Computed values

a bilayer of H-WSTe (Te-W-S from the bottom) on MoSe2 in AbA AbA stacking (stacking written from the bottom layer up, anion sites capitalized, lattice mismatch fully accommodated by strain) was studied in optB86b-vdW (remark: not checked against measurements; sensitive to the choice of valence shells), where its energy difference ΔE with respect to the AbA BcB stacking order equals 66.28 meV per unit cell and its vdW gap d_vdW (atomic plane to atomic plane) equals 3.952 Å.

Within optB88-vdW//rev-vdW-DF2, the reaction Ru(Me-amd)2(CO)2(g) → Ru(s) + 1/2 C2H4(g) + 4 HCN(g) + 2 CO(g) + 3 CH4(g) (Me-amd: N,N'-dimethylacetamidinate) (remark: this method missed its lab check, putting depositions too far uphill) is found to have a ΔE_rxn (electronic) of 6.13 eV, a reaction free energy at 200 °C with each gas at 1 bar of -0.56 eV, a reaction free energy at 300 °C with each gas at 1 bar of -1.79 eV and a reaction free energy at 400 °C with each gas at 1 bar of -3.01 eV.

An O atom (bonded to 1 In, 1 Ga and 2 Zn; 3.78 Å from the defect) at interstitial H (charge -1; as a hydroxyl; nearest metals Zn at 2.3 Å, Zn at 2.6 Å, Zn at 2.6 Å, In at 2.7 Å and Zn at 2.9 Å) in amorphous InGaZnO₄ cooled from the melt at 3 K/ps was studied in HSE06 on r2SCAN geometries (remark: such values missed their lab check; a learned potential made the glass; metals trap two of the electrons, and in HSE06 such forms are almost never as stable as charge +1; includes a lasting rearrangement of the glass), where its NQCC C_Q for ¹⁷O equals -3.23 MHz.

the gas-phase fragmentation reaction [Sc(NH₂)₂]⁺ → [NH₂]⁺ + Sc(NH₂) was studied in ωB97M-V//ωB97X-D3(BJ) (remark: not checked against measurements), where its 0 K dissociation energy equals 9.19 eV.

Within r2SCAN-D4//ωB97X-D3(BJ), gaseous Rh(OH) (name: hydroxorhodium) (remark: the singlet is spin-contaminated, so the true gap is probably about twice this) is found to have a ΔE_elec(singlet − triplet) of 0.27 eV.

Si-Si bond oxidation by H₂O₂ in water (silicon cluster model Si(SiH₃)(OH)₂-SiH₃) (stepwise oxidative pathway, 1 M etchant, 3 added explicit waters) was studied in r2SCAN-D4/SMD//B3LYP-D4 (remark: this method missed its lab check; in ωB97M-V/SMD it lies below a neighboring minimum, so is no barrier from that side), where its ΔG_TS1 referenced to the separate reactants (Si–O bond making and H transfer, T = 25 °C) equals 53.3 kJ mol⁻¹.

An O atom (bonded to 4 Zn; 2.83 Å from the defect) at an O vacancy holding two H (charge 0; as two H on metals; the missing O was bonded to 1 In, 1 Ga and 2 Zn; nearest metals Ga at 1.8 Å, Zn at 1.8 Å, Zn at 2.5 Å, In at 2.9 Å and Zn at 3.5 Å) in a-In–Ga–Zn–O with cation ratio In:Ga:Zn = 1:3:6 was studied in r²SCAN (remark: not checked against measurements; a learned potential made the glass; includes a lasting rearrangement of the glass; with the core hole its sign may differ), where its initial-state O 1s core-level binding energy shift relative to the O average in the defect-free film equals 0.09 eV and its initial-state oxygen 1s core-electron binding energy minus that of the same atom without the defect equals 0.12 eV.

Within r2SCAN+rVV10, a single Au atom on unsupported pristine trigonal-prismatic (1H) monolayer MoS₂ at 2% equibiaxial tensile strain (adsorption site, 81-atom periodic sheet) is found to have a HOMO level, with the atom-side vacuum level as zero of -5.26 eV and an E_LUMO vs. vacuum level on the side with the atom of -4.80 eV.

Within GGA-PBEsol, anatase TiO₂:In,Sb (1 In and 1 Sb at Ti sites, 8-formula-unit cell) (most stable arrangement identified, cell fully relaxed at 0 GPa) (remark: the same calculation in r2SCAN+rVV10 missed its lab check; these methods wrongly put other TiO2 phases below rutile) is found to have a ΔE vs. rutile of 9.4 meV per formula unit.

An Al_Te center in α-tellurium dioxide (space group P4₁2₁2, No. 92) was studied in DD-RSH-CAM (remark: the host's gap may be too wide), where its transition level (1-/3-) above Ev equals 3.54 eV and its transition level (1-/3-) below Ec equals 1.39 eV.

Within CCSD(T)//ωB97X-D3(BJ), gaseous RhF (name: rhodium monofluoride) (remark: not checked against measurements) is found to have a vertical ionization energy of 9.23 eV, an AIE of 9.11 eV and an EA_vert of 1.24 eV.

Sc-doped anatase TiO₂ (3 Sc substituting for Ti and 1 interstitial Sc per 16 formula units) (relaxed to zero stress, lowest-energy configuration sampled, SG P1) was studied in GGA-PBEsol (remark: not checked against measurements), where its softest optical mode frequency at Γ (49 atoms per cell, LO-TO splitting not included) equals 60 cm-1 and its maximum optical phonon frequency at Γ (49-atom cell, LO–TO splitting neglected) equals 838 cm-1.

Within PBEsol on HSE06 geometries, a Pt_Zn center in ZnO (zinc(II) oxide) (charge +2, spin 1, about C3v symmetry, nucleus: Zn with 4 O at 1.94 to 2.02 Å, 3.36 Å from the atom with the most spin, mean of 6 alike) (remark: the ground state is unsure; the isotropic part lacks core polarization) is found to have a ⁶⁷Zn Fermi contact parameter a of 0.01 MHz and an axial hyperfine parameter b(⁶⁷Zn) (where A∥ = a + 2b) of 0.92 MHz.

A surface O atom (bonded to 4 Hf; 2.0 Å below the surface's top heavy atom; one of 4 alike) of bare (001) surface of monoclinic HfO₂ was studied in PBEsol ΔSCF on r2SCAN+rVV10 geometries (remark: its lab check passed, but had no case like this; the surface is metastable, as it has a lower form), where its O 1s core-electron binding energy (CEBE) relative to vacuum after calibration to a single measured line equals 536.48 eV and its ΔEB(O 1s) relative to the substrate line equals 0.29 eV.

the gas-phase ion-pair formation e⁻ + B(tBu)Cl2 → B(tBu)Cl⁺ + Cl⁻ + e⁻ was studied in B2GP-PLYP-D3(BJ)//ωB97X-D3(BJ) (remark: not checked against measurements), where its reaction threshold energy from thermochemistry at 0 K equals 7.98 eV.

O in an interstitial site at the intrinsic (111) stacking fault in Ge (germanium) (space group Fd3̄m, No. 227) (q = 0, with respect to the lowest-energy site in the bulk) was studied in HSE06 on r2SCAN geometries (VASP) (remark: not checked against measurements), where its E_site at d = 0.1 Å from the fault center (next to 2 Ge) equals -0.094 eV.